- bare W(110) vs. amorphous Si3N4 (4.3 nm⁻² NH2, 4.3 nm⁻² NH), initial uptake of tetrakis(dimethylamido)hafnium after the inhibitor 3-hexyne (100 Pa; a layer with a one-molecule gap in each cell wherever it stays), precursor pressure of 10 Pa: transition-state theory on optB88-vdW//r2SCAN+rVV10 (no better than guessing on published processes) (remark: r2SCAN+rVV10 missed its lab check on sticking probabilities; first steps on ideal surfaces, not a film's selectivity; one patch of a glass that a learned potential made; the slab has a lower form; this approach missed its lab check on selectivity; uptake on W(110) is rough) log10 of the uptake rate ratio of W(110) to Si3N4 at 150 °C -7.5, log10 of the uptake rate ratio of W(110) to Si3N4 at 250 °C -6.4, log10 of the uptake rate ratio of W(110) to Si3N4 at 350 °C -5.4